Calculated properties

According to PBEsol, YLuH2O2S2 (space group Pm) (+2.4% biaxial strain in the (001) plane) has a mean electron effective mass of 1.51 electron masses.